| Formula | Case | Theory | Remark | Result |
|---|---|---|---|---|
| α-quartz SiO2(0001) slab with a geminal hydroxyl coverage of 9.7 OH/nm² | ordered monolayer of the aminosilane C16H21NSi (O-H* + R-SiMe2(NMe2) → O-SiMe2R* + HNMe2, R = biphenyl-4-yl), packing density 2.44 molecules/nm², 2 per supercell | rev-vdW-DF2 | not checked against measurements; includes a rearrangement of the surface | energy of reaction per attached molecule starting from the unfunctionalised substrate and the gas (negative if downhill) -0.95 eV; area-normalized reaction energy with respect to the uncoated substrate and the vapor (negative values favorable) -2.3 eV/nm² |
| bare Mo(110) surface | ordered monolayer of the amine C12H27N (R-NH2 → RNH2*, R = dodecyl), packing density 4.77 molecules/nm², 1 per supercell | BEEF-vdW on rev-vdW-DF2 geometries | not checked against measurements | energy of reaction per attached molecule starting from the unfunctionalised substrate and the gas (negative if downhill) -1.49 eV; substrate work function before coating 4.79 eV |
| bare Ru(0001) | ordered monolayer of the carboxylic acid C13H23F3O2 (R-COOH → RCOO* + ½ H2, R = 12,12,12-trifluorododecyl), 3.97 molecules per nm², 1 per cell | BEEF-vdW on rev-vdW-DF2 geometries | not checked against measurements | energy of reaction per attached molecule starting from the unfunctionalised substrate and the gas (negative if downhill) -1.90 eV; substrate work function before coating 5.23 eV |
| bare Cu(100) surface | ordered monolayer of the carboxylic acid C7H6O2 (R-COOH → RCOO* + ½ H2, R = phenyl), packing density 4.51 molecules/nm², 2 per supercell | optB88-vdW on rev-vdW-DF2 geometries | not checked against measurements | energy of reaction per attached molecule starting from the unfunctionalised substrate and the gas (negative if downhill) -1.49 eV |
| unmodified HfO2(-111) in the monoclinic phase | ordered monolayer of the sulfonic acid C8H18O3S (R-SO3H → RSO3* + H*, R = octyl, H* on a surface anion), packing density 4.58 molecules/nm², 2 per supercell | r2SCAN+rVV10 on rev-vdW-DF2 geometries | not checked against measurements | energy of reaction per attached molecule starting from the unfunctionalised substrate and the gas (negative if downhill) -3.17 eV |
| bare Ta(110) surface | ordered monolayer of the thiol C6H6S (R-SH → RS* + ½ H2, R = phenyl), packing density 4.35 molecules/nm², 2 per supercell | BEEF-vdW on rev-vdW-DF2 geometries | not checked against measurements | energy of reaction per attached molecule starting from the unfunctionalised substrate and the gas (negative if downhill) -2.71 eV; substrate work function before coating 5.01 eV |
| (111)-oriented silicon passivated with one hydrogen atom on each topmost atom | ordered monolayer of the alkyne C6H10 (Si-H* + R-C≡CH → Si-CH=CHR*, R = butyl), packing density 3.13 molecules/nm², 2 per supercell | BEEF-vdW on rev-vdW-DF2 geometries | not checked against measurements | energy of reaction per attached molecule starting from the unfunctionalised substrate and the gas (negative if downhill) -2.07 eV |
| bare (0001)-oriented α-Al2O3 substrate | ordered monolayer of the carboxylic acid C7H6O2 (R-COOH → RCOO* + H*, R = phenyl, H* on a surface anion), packing density 3.41 molecules/nm², 2 per supercell | BEEF-vdW on rev-vdW-DF2 geometries | not checked against measurements | energy of reaction per attached molecule starting from the unfunctionalised substrate and the gas (negative if downhill) -2.49 eV |
| unmodified WO3(001) in the monoclinic phase | ordered monolayer of the phosphonic acid C11H25O4P (R-PO(OH)2 → RPO3H* + H*, R = 11-hydroxyundecyl, H* on a surface anion), packing density 1.84 molecules/nm², 1 per supercell | BEEF-vdW on rev-vdW-DF2 geometries | not checked against measurements; protons moved, so the layer isn't quite the equation's product | energy of reaction per attached molecule starting from the unfunctionalised substrate and the gas (negative if downhill) -2.22 eV |
| clean anatase TiO2(101) surface | ordered monolayer of the phosphonic acid C11H25O3P (R-PO(OH)2 → RPO3H* + H*, R = undecyl, H* on a surface anion), packing density 2.58 molecules/nm², 1 per supercell | rev-vdW-DF2 | not checked against measurements | energy of reaction per attached molecule starting from the unfunctionalised substrate and the gas (negative if downhill) -3.03 eV; area-normalized reaction energy with respect to the uncoated substrate and the vapor (negative values favorable) -7.8 eV/nm² |
| bare W(110) surface | ordered monolayer of the alcohol C12H26O (R-OH → RO* + ½ H2, R = dodecyl), packing density 4.04 molecules/nm², 2 per supercell | r2SCAN+rVV10 on rev-vdW-DF2 geometries | not checked against measurements | energy of reaction per attached molecule starting from the unfunctionalised substrate and the gas (negative if downhill) -2.59 eV; substrate work function before coating 5.01 eV |
| 4H-SiC(0001), with one OH on each top Si atom | ordered monolayer of the silanetriol C12H28O3Si (O-H* + R-Si(OH)3 → O-Si(OH)2R* + H2O, R = dodecyl), packing density 4.88 molecules/nm², 2 per supercell | optB88-vdW on rev-vdW-DF2 geometries | not checked against measurements; on the hexagonally stacked one of this polytype's two terraces; the silanes aren't cross-linked | energy of reaction per attached molecule starting from the unfunctionalised substrate and the gas (negative if downhill) -1.26 eV |
| bare Co(0001) | ordered monolayer of the alkyne C14H26 (R-C≡CH → RCC* + ½ H2, R = dodecyl), 4.76 molecules per nm², 1 per cell | rev-vdW-DF2 | not checked against measurements | energy of reaction per attached molecule starting from the unfunctionalised substrate and the gas (negative if downhill) -3.00 eV; area-normalized reaction energy with respect to the uncoated substrate and the vapor (negative values favorable) -14.3 eV/nm²; substrate work function before coating 5.22 eV |
| bare Cu2O(111) | ordered monolayer of the amine C18H39N (R-NH2 → RNH2*, R = octadecyl), 3.23 molecules per nm², 1 per cell | BEEF-vdW on rev-vdW-DF2 geometries | not checked against measurements; a non-stoichiometric surface may be more stable; includes a rearrangement of the surface | energy of reaction per attached molecule starting from the unfunctionalised substrate and the gas (negative if downhill) -2.61 eV |
| bare Au(111) surface | ordered monolayer of the carboxylic acid C9H18O2 (R-COOH → RCOO* + ½ H2, R = octyl), packing density 4.58 molecules/nm², 1 per supercell | r2SCAN+rVV10 on rev-vdW-DF2 geometries | not checked against measurements; without the herringbone reconstruction | energy of reaction per attached molecule starting from the unfunctionalised substrate and the gas (negative if downhill) -0.41 eV; substrate work function before coating 5.25 eV |
| unmodified ZrO2(-111) in the monoclinic phase | ordered monolayer of the amine C18H39N (R-NH2 → RNH2*, R = octadecyl), packing density 2.25 molecules/nm², 1 per supercell | BEEF-vdW on rev-vdW-DF2 geometries | not checked against measurements | energy of reaction per attached molecule starting from the unfunctionalised substrate and the gas (negative if downhill) -2.18 eV |